Computed values

When Y-for-Hf substitution at the (010)-plane 180° ferroelectric domain wall in o-phase (Pca2_1) Hf₀.₅Zr₀.₅O₂ (tetragonal pattern kept, polar layers in register, cations ordered in planes alternating along c, -1% biaxial strain across the polar axis, charge -1, defect at (0, 0, 0) of the non-polar parent cell, one defect per 53 Å² of wall) is calculated with r²SCAN+rVV10 (remark: not checked against measurements; uncorrected for its images' field, which can attract the wall), the size of its energy difference between the two domains is 0.000 eV. We ran LDA on r²SCAN+rVV10 geometries on La in place of Hf at the 180° domain wall on (010) in polar orthorhombic (Pca21) Hf0.5Zr0.5O2 (with the tetragonal pattern kept and the polar layers in register, cations ordered in planes that alternate along c, at -1% biaxial strain across the polar axis, charge -1, defect at (0, 0, 0) of the non-polar parent's cell, one defect per 53 Å² of wall) (remark: not checked against measurements; uncorrected for its images' field, which can attract the wall) and found that its size of its energy difference between the two domains is 0.000 eV.